crystal  space group  case  theory  remark  result
SiHCl2 adsorbed on Si-terminated IrSi(011) (axes b < a < c) precovered with 10.2 F per nm²  -  1.57 nm² cell  rev-vdW-DF2  the surface itself rearranges; the layer rearranges into a lower form than its reference; the layer has a lower arrangement that the search missed; the search may have missed a lower arrangement of the layer; may include a further rebuilding of the surface  shortest bond from adsorbate Si to surface Ir 2.36 Å; shortest bond from adsorbate H to surface Ir 1.64 Å; longest Cl-Si bond length within the adsorbate 2.05 Å; Si-H bond length within the adsorbate 1.84 Å
a free-standing (100) film of 6 cation layers cut from polar orthorhombic (Pca21) ZrO2  -  polar axis c, 1×2 cell, bare, doped with 1 Ta for Zr and 1 N for O per 51 Å² cell, dopants in the second cation layer  LDA on r²SCAN+rVV10 geometries  the same calculation in r2SCAN+rVV10 missed its lab check; the doped film is only metastable; the doped film is only metastable with the dopants in the middle  segregation energy from the film's middle (negative if favorable) -0.162 eV per Ta
P on Ru's site in amorphous Ru50Zr50  -  mean over sites  DFT-r2SCAN  a learned potential made the glass  Bader charge of P -1.35 e; Bader volume of P 20.0 Å³; magnetic moment of P 0 μB; distance from P to its nearest atom 2.51 Å
LaCl3(10-10) surface  -  ligand transfer Cl* + Hacac → acac* + HCl, which hands acac to a top La atom (originally bonded to 8 Cl), surface area of 1.96 nm² per cell  transition-state theory on HSE06-D3(BJ)//r²SCAN+rVV10  r2SCAN+rVV10 missed its lab check on barriers; a lower path may exist; the products lie above the transition state  log10 of the rate of crossing the barrier in s⁻¹ (from the gas at 1 Torr, per free site, 350 °C) 4.3; log10 of the rate constant of crossing the barrier in s⁻¹ (from the adsorbed state, 150 °C) 4.3; log10 of the rate constant of crossing the barrier in s⁻¹ (from the adsorbed state, 250 °C) 6.1; log10 of the rate constant of crossing the barrier in s⁻¹ (from the adsorbed state, 350 °C) 7.2
a-InGaZnO4 (cooling rate 3 K/ps)  -  Ga atom (bonded to 4 O at 1.83 to 1.89 Å), defect-free, melt-quenched sample 6  HSE06 on r²SCAN geometries  such values missed their lab check; a learned potential made the glass  quadrupole coupling C_Q of ⁷¹Ga 13.1 MHz
loss of one H atom from adsorbed Ir(CH2CHCH2)3 to the Ir(111) surface, leaving Ir(CH2CHCH2)2(CH2CCH2)* and H*, at a CH2CHCH2 precoverage of 3.1 per nm²  -  in-plane cell area 1.61 nm²  harmonic transition-state theory on rev-vdW-DF2  this method missed its lab check on clean surfaces' barriers; any barrier to entering the layer is left out; may be too fast, as any rise to the separated fragments isn't counted  log10 of the reaction probability per collision from the gas (300 °C, if the layer doesn't block it) -2.1
gas-phase protolysis Ru(acac)2(CO)2 + H2O2 → Ru(acac)(OOH)(CO)2 + Hacac  -  Hacac: acetylacetone (enol), acac: acetylacetonate  ωB97X-D3(BJ)  -  Ru-O distance (reacting bond in the first reactant) 2.05 Å; Ru-O Mayer bond order (reacting bond in the first reactant) 0.96; Hirshfeld charge on the Ru in the first reactant 0.45 e; H-O distance (reacting bond in the second reactant) 0.97 Å; H-O Mayer bond order (reacting bond in the second reactant) 0.98
Cu substituting for one Ti atom at a depth of 2.2 Å in Ti(0001)  -  -  rev-vdW-DF2  magnetic, but relaxed without spin  height of Cu above the clean surface's top atoms -2.33 Å; displacement of Cu from the lattice site 0.16 Å; distance from Cu to the nearest Ti 2.70 Å; Bader charge of Cu -1.25 e; largest displacement of a host atom 0.18 Å
NbSi2  P6222  interstitial B next to a vacancy of Nb, in a hole beside the vacant site  RPBE + defect scattering theory  not checked against measurements  residual resistivity in the dilute limit (averaged over directions) 78.7 μΩ cm per at.%
t-ZrO2:La (P42/nmc) with 6.25% La on the cation sublattice and 1.56% charge-compensating V_O on the O sublattice  -  εxx = εyy = +3% referred to the polar phase's (111) plane, this phase's own lowest-energy orientation, one SQS realization, Zr30La2O63  DFT-PBEsol  not checked against measurements; the tetragonal cell is distorted, and is tetragonal only on average  calculated band gap (counting any defect levels) 3.8 eV
β-Si3N4(0001) with 6.0 NH2 and 6.0 NH per nm²  -  band of the twist of NH2 bonded to Hf and Si (the higher in wavenumber of 2 such; one mode per cell) at the reacting site after the step N-H* + N-HfCl3* → (N)2HfCl2* + HCl (earlier: HfCl4 binds at N-H and loses Cl as HCl), 1.5 nm² cell  rev-vdW-DF2  such values missed their lab check in r2SCAN+rVV10; the product may have lower forms  harmonic wavenumber 918 cm-1
gas-phase ligand exchange via proton transfer Al(C2H5)3 + CH3C(O)OH → Al(CH3C(O)O)(C2H5)2 + C2H6  -  -  PW6B95-D3(BJ)//ωB97X-D3(BJ)  -  reaction enthalpy at 298 K -236.0 kJ/mol
In-Ga-Zn oxide (amorphous, 3:2:1 metal atomic ratio)  -  O atom (bonded to 1 In, 1 Ga and 1 Zn; 3.85 Å from the defect) at interstitial H (charge -1; as H on metal; nearest metals In at 1.8 Å, In at 2.2 Å, Zn at 2.8 Å, In at 3.2 Å and Ga at 3.4 Å)  DFT-r2SCAN  such values missed their lab check; a learned potential made the glass; usually not the lowest form at this charge  quadrupole coupling C_Q of ¹⁷O 3.70 MHz; field-gradient asymmetry η 0.74
a shorted capacitor of polar (Pca21) Hf0.5Zr0.5O2 (001) between Ti-ended TiN(111) electrodes  -  8 cation planes thick, ordered alloy, rock-salt TiN strained to fit the film, single domain, polarization counted from cubic fluorite, with Si in place of all the outermost cations at its top interface  TASK on r²SCAN+rVV10 geometries  not checked against measurements; an interface reacted; such voltages were far off in lab checks, mostly with the wrong sign  built-in voltage (top electron barrier minus bottom, at zero displacement field) 0.48 V
the (10-13)[1-210] symmetric tilt grain boundary in hcp Ru  -  pulled along its normal at 0 K with the lateral lattice held, 44-site bicrystal 2.7 Å across at its narrowest with boundaries 13 Å apart, 450 eV cutoff, strain counted from the clean bicrystal's length  DFT-r2SCAN  not fully relaxed  radius of the largest void, to the nearest nucleus (at 12% strain) 2.6 Å; largest lateral slip between neighbouring atoms (at 12% strain) 0.8 Å
complex of one oxygen vacancy and 2 fluorine atoms near the a-HfO2/a-Al2O3 interface  -  at a depth of 0.1 Å in amorphous Al2O3 from interface 1  HISS  one site in one model; shallow levels aren't counted; includes a wider rearrangement of the stack; its depth differs with its charge  stable charge with the Fermi level at the VBM of amorphous HfO2 2 e; stable charge with the Fermi level at the CBM of amorphous HfO2 0.00 e
La_Hf at the (110) twin boundary in monoclinic HfO2  -  defect charge -1, 1 atom per 1.15 nm² of GB plane  DFT-HSE06  not checked against measurements; no finite-size charge correction  segregation energy from a substitutional site in bulk HfO2 (negative if bound) (most stable site) -0.81 eV
a shorted capacitor of tetragonal (P4mm) PbTiO3 (001) between Ag(001) electrodes  -  16 cation planes thick, ending in TiO2 below and PbO above, fcc Ag strained to fit the film, abrupt single-domain model, polarized toward the top interface  r²SCAN+rVV10  not checked against measurements; the electrode is strained by up to 5.0%; a band edge is near the Fermi level in r2SCAN+rVV10, so carriers may spill into the film  out-of-plane polarization in the film's middle as a share of the bulk's 84 %
alpha-aluminium oxide  -  Be-for-Al substitution, charge 0, spin 1/2, about C1 symmetry, nucleus: Be with 3 O at 1.59 to 1.61 Å, part of the defect, 2.74 Å from the atom with the most spin  DFT-HSE06  -  isotropic ⁹Be hyperfine coupling a 0.35 MHz; axial ⁹Be hyperfine coupling b (A∥ = a + 2b) -0.43 MHz; quadrupole coupling eQVzz/h of ⁹Be 1.97 MHz; field-gradient asymmetry η 0.11; net spin on the atom (in its Voronoi cell) -0.002 electrons; net p spin on the atom (in its PAW sphere) -0.001 electrons
additional F atom in a-Ti35Si22N43  -  in one cell, at the most stable site, with nearby atoms Si 1.70, Ti 2.28, Ti 2.61, Ti 2.67 Å away, without zero-point energy  DFT-r2SCAN  not checked against measurements; a site's energy may be too low, if the glass itself settled; a most stable site has a host atom moved to another place, and a lower one may have been missed; a learned potential made the glass  solution energy at the most stable site (per atom, from F2 gas) -4.71 eV
α-quartz germanium oxide  P3_121, no. 152  complex formed by a N-for-O substitution and a P-for-Ge substitution, charge state 0  DFT-r2SCAN  -  Bader charge of Ge (one atom 3.4 Å from the defect's centre) 2.53 e; Bader charge of O (one atom 3.5 Å from the defect's centre) -1.26 e; Bader charge of Ge (one atom 3.6 Å from the defect's centre) 2.54 e; Bader charge of O (mean over 2 atoms 3.6 Å from the defect's centre) -1.27 e; Bader charge of O (one atom 3.7 Å from the defect's centre) -1.26 e
4H-silicon carbide  -  Ni-for-Si substitution, 4H structure, defect on Si_h with net charge -2 and 2 unpaired electrons  DFT-HSE06  from a small supercell, whose images affect the defect strongly  distance from Ni to C (the 3 nearest C) 2.00 Å; stretching force constant between Ni and C (the 3 nearest C) 7.9 eV/Å²; distance from Ni to C (the 4th nearest C) 2.02 Å; stretching force constant between Ni and C (the 4th nearest C) 6.3 eV/Å²
polar orthorhombic (Pca21) ZrO2  -  (101) film at -3% biaxial strain, uniform polarization reversal with oxygen crossing the cation planes, through Pbcm  DFT (LDA)  the same calculation in r2SCAN+rVV10 missed its lab check; real films switch at far lower fields  intrinsic coercive field from the path's steepest slope (forward) 11.2 MV/cm; intrinsic coercive field from the path's steepest slope (backward) 11.2 MV/cm
amorphous In-Zn-O with In:Zn = 1:1  -  Zn atom (bonded to 4 O; to 5 O without the defect; 2.08 Å from the defect) at an O vacancy (charge +2; the missing O was bonded to 2 In and 2 Zn; nearest metals Zn at 2.1 Å, Zn at 2.2 Å, In at 2.3 Å, In at 2.8 Å and In at 3.3 Å)  HSE06 on r²SCAN geometries  such values missed their lab check; a learned potential made the glass  quadrupole coupling C_Q of ⁶⁷Zn 10.8 MHz
α-cristobalite SiO2(101) surface with 4.9 single silanol groups per nm²  -  C atom (bonded to 2 N and C; one of 2 alike) of intact adsorbed bis(N,N'-diisopropylacetamidinato)magnesium, surface coverage 0.61 nm⁻²  PBEsol ΔSCF on r²SCAN+rVV10 geometries  not checked against measurements; at best metastable, as a reacted form is lower  core-level C 1s binding-energy shift (relative to C bonded to 2 N and C in gaseous Mg(iPr-amd)2) 0.15 eV
Σ3 (22-1)/(001)[1-10] asymmetric tilt grain boundary in fcc Cu  -  bicrystal model of 42 sites under tension normal to the boundary plane, in-plane strain held at zero, 0 K, min. width 2.5 Å, boundary-to-boundary distance 13 Å, 450 eV basis cutoff  RPBE  not checked against measurements; usually a few % past an instability  ideal tensile strength (the highest normal stress) 16.0 GPa
gaseous GeClBr  -  name: bromochlorogermylene  G0W0@ωB97X-D3(BJ)//ωB97X-D3(BJ)  -  binding energy of occupied level 1 (counted from the highest, with levels of like energy grouped) 10.2 eV; binding energy of occupied level 2 (counted from the highest, with levels of like energy grouped) 10.8 eV; binding energy of occupied level 3 (counted from the highest, with levels of like energy grouped) 11.1 eV; binding energy of occupied level 4 (counted from the highest, with levels of like energy grouped) 12.4 eV; binding energy of occupied level 5 (counted from the highest, with levels of like energy grouped) 13.1 eV; binding energy of occupied level 6 (counted from the highest, with levels of like energy grouped) 17.1 eV
interstitial O at the interface between SiO2 and Si0.5Ge0.5(001) strained to the Si lattice  -  0.9 Å into the Si0.5Ge0.5 from interface 2, bonded to 2 Si at charge 0, bonded to 2 Si at charge -2, Fermi level at the VBM of Si0.5Ge0.5, against O2 molecules  DFT-r2SCAN  one site in one model; the defect moves or rebonds away from this site; not checked against measurements  formation energy (charge 0) -3.88 eV
zinc-blende SiGe  F-43m  B on Ge's site next to P on Si's site, an ordered alloy, charge 0, C3v symmetry, local vibrational mode: the 4th highest of 5, 2-fold degenerate, in a phonon gap  DFT-r2SCAN  its lab check passed, but had no case like this  harmonic wavenumber 284 cm-1; harmonic wavenumber (¹⁰B in place of ¹¹B at the defect's B) 285 cm-1
CdF2(111) surface  -  reaction Cd(TMEDA)* + 2 F* → Cd vacancy + CdF2(TMEDA)(g) (TMEDA = tetramethylethylenediamine) at a top Cd atom (originally bonded to 7 F), surface area of 1.50 nm² per cell  rev-vdW-DF2//r²SCAN+rVV10  not checked against measurements  desorption energy of the etch product 3.63 eV
hexagonal WC (tungsten carbide)  P-6m2, no. 187  Ta randomly substituted for W, 24% of W sites, equivalent to 11.8 per 100 total lattice sites, no thermal vibrations, isotropic average  r²SCAN + Kubo-Greenwood on PBEsol geometries  -  residual resistivity 27.9 μΩ cm; residual resistivity per defect concentration 2.4 μΩ cm per % of sites
H/Si(100)-(2×1) at 1 ML coverage (one H on each dimerized Si)  -  band of the scissor of CH2 bonded to C and Si (one mode per cell) at the reacting site after the step Si-H* + Si(nPr)Cl3 → Si-Si(nPr)Cl2* + HCl, in-plane cell area of 1.2 nm²  r²SCAN+rVV10  not checked against measurements; the product may have lower forms  infrared intensity (per cell, field normal to the surface) 1.1 km/mol